Computed values

CoTiO₃ (cobalt(II) titanate) (R3̄), (101̄0) in-plane biaxial strain of -1.5% / PBE / magnetic moment per atom: 0.60 μB/atom
Fe-Ni compound Fe₂Ni₃ (P3̄m1), (0001) in-plane biaxial strain of -1.5% / WC / magnetic moment per atom: 1.36 μB/atom; vs measured: unstrained Fe0.4Ni0.6 (alloy, Fm-3m): saturation moment per atom 1.45 μB
chromium hafnium titanium nitride (Cr₂HfTiN₄) (P2/m), strained +3.6% in shear between [100] and [010] / PBE / magnetic moment per atom: 0.51 μB/atom
C15 Mn₂Zr (Fd3̄m), antiferromagnetic order between adjacent (001) planes / PBE / magnetic moment per atom: 0.00 μB/atom